Within rev-vdW-DF2, an ordered monolayer of the phosphonic acid C11H26NO3P (R-PO(OH)2 → RPO3H* + ½ H2, R = 11-aminoundecyl) on bare Ag(111) substrate (grafting density 3.97 molecules/nm², 2 per simulation cell) (remark: this kind of calculation missed its lab check; such tilts were far too large) is found to have an average angle between the molecular tails and the surface normal of 45 degrees.
Within rev-vdW-DF2, an ordered monolayer of the phosphonic acid C10H6F17O3P (R-PO(OH)2 → RPO3H* + H*, R = 1H,1H,2H,2H-perfluorodecyl, H* on a surface anion) on bare monoclinic ZrO2(001) (2.48 molecules per nm², 2 per cell) (remark: this kind of calculation missed its lab check; such tilts were far too large; protons moved, so the layer isn't quite the equation's product; includes a rearrangement of the surface) is found to have an average angle between the molecular tails and the surface normal of 51 degrees.